- W(110) (clean surface), reaction [C5H7O2]* + MoOCl4 → Cl* + [C5H7O2]MoOCl3* at a full inhibitor layer of acetylacetone (enol) (bound by Hacac → C5H7O2* + ½ H2; 2.7 per nm²), simulation cell cross-section 1.48 nm²: optB88-vdW//r2SCAN+rVV10 (remark: not checked against measurements; other bonds change too; the top may be a constrained point on the way into the layer) transition-state energy (relative to the separated reactants) -0.94 eV
- AlMe2(OiPr) adsorbed on bare Mo(110), molecularly adsorbed at 0.89 per nm²: r2SCAN+rVV10 (remark: this method missed its lab check; counts from the monomer, though the vapour can be largely dimers; at best metastable, as a reacted form is lower in r2SCAN+rVV10) adsorption energy (negative if bound) -2.84 eV
- clean Si(001)-(2×1) with a subsurface As atom under the reaction site, reaction BH3(g) → BH2* + H* (dissociative adsorption) at the two atoms of one dimer (bare Si and bare Si), periodic surface cell, 2.36 nm²: r2SCAN+rVV10 B-Si distance at the transition state (a bond that the reaction forms) 1.96 Å, H-Si distance at the transition state (a bond that the reaction forms) 1.53 Å, B-H distance at the transition state (a bond that the reaction breaks) 1.93 Å, lower bound on the transition state's imaginary frequency 277 cm-1
- InGaZnO4 (amorphous, low density, 4.75 g/cm³), Ga atom (bonded to 4 O at 1.83 to 1.90 Å), no defects, quench #4: LAK on r2SCAN geometries (remark: such values missed their lab check; a learned potential made the glass) quadrupole coupling C_Q of ⁷¹Ga 19.2 MHz
- gas-phase dissociation SnMe(NMe2)⁻ → SnMe + NMe2⁻: ωB97M-V//ωB97X-D3(BJ) (remark: not checked against measurements) dissociation energy at 0 K 2.64 eV
- adsorbed MoF6 on tetragonal MoSi2(112) (Si termination, 19.4 Mo/nm² preadsorbed), cell cross-section 1.24 nm^2: RPBE//rev-vdW-DF2 (remark: the same calculation in rev-vdW-DF2 missed its lab check on clean surfaces; the surface itself rearranges; the layer rearranges into a lower form than its reference; an adsorbed state may be short-lived) adsorption energy (negative if bound) -3.99 eV
- anatase (TiO2), aluminum atom occupying a titanium lattice site (Al_Ti), charge +1, spin 1, about Cs symmetry, nucleus: Ti with 6 O at 1.85 to 2.28 Å, 2.06 Å from the atom with the most spin: HSE (remark: a lower, rearranged state exists) isotropic ⁴⁷Ti hyperfine coupling a 2.95 MHz, axial ⁴⁷Ti hyperfine coupling b (A∥ = a + 2b) -0.09 MHz, quadrupole coupling eQVzz/h of ⁴⁷Ti 37.2 MHz, field-gradient asymmetry η 0.59, net spin on the atom (in its Voronoi cell) -0.038 electrons, net s spin on the atom (in its PAW sphere) -0.002 electrons
- [NbO(OH)2(H2O)3]+ (solvent: water), distorted octahedral, S = 0: ωB97M-V/SMD//B3LYP-D4 with no outer waters intrinsic atomic orbital charge on Nb 1.85 e, intrinsic atomic orbital charge on the oxo ligand -0.64 e, mean intrinsic atomic orbital charge per hydroxide ligand -0.37 e, mean intrinsic atomic orbital charge per water ligand 0.18 e, intrinsic atomic orbital charge on the most positive H 0.450 e
- free-standing (100) slab of polar orthorhombic (Pca21) HfO2 with 6 cation layers, polar axis c, 1×2 cell, bare, doped with 1 Ti for Hf per 51 Å² cell, dopants in the middle layers: LDA on r2SCAN+rVV10 geometries (remark: not checked against measurements; the doped film is only metastable) solution energy (taking up rutile TiO2 and giving off monoclinic HfO2) 0.226 eV per Ti, magnitude of the change on doping in the vacuum-level step 0.08 eV
- m-ZrO2, silicon atom occupying a zirconium lattice site (Si_Zr), charge +1, spin 1/2, about C1 symmetry, nucleus: Zr with 7 O at 2.08 to 2.19 Å, 2.08 Å from the atom with the most spin: HSE quadrupole coupling eQVzz/h of ⁹¹Zr -39.5 MHz, field-gradient asymmetry η 0.11, net spin on the atom (in its Voronoi cell) -0.019 electrons, net s spin on the atom (in its PAW sphere) -0.003 electrons, net p spin on the atom (in its PAW sphere) -0.001 electrons, net d spin on the atom (in its PAW sphere) -0.015 electrons
- one Ga atom on free-standing monolayer 1H-WS2 with one W vacancy, where it lands, in a periodic sheet of 80 atoms: r2SCAN+rVV10 highest filled level relative to the vacuum (on the atom's side) -5.69 eV, lowest empty level relative to the vacuum (on the atom's side) -5.12 eV
- the aqueous cleavage of the Si-Sn bond of Si(OH)3-SnH3 (a cluster model of SiGeSn) by water, 3 further explicit waters, in pure water, associative path: r2SCAN-D4/SMD//B3LYP-D4 (remark: this method missed its lab check) Gibbs energy barrier at 25 °C (largest rise from the reactants or any minimum reached first) 54.3 kJ/mol, log10 of the Eyring rate per bond in s⁻¹ (25 °C, in pure water) 3.3